formula & space group & method & heat of formation [eV atom⁻¹] \\
\hline
ordered GaTe0.25Se0.25S0.5 & Amm2 & MACE-MPA-0 (machine-learned potential) & -0.40 \\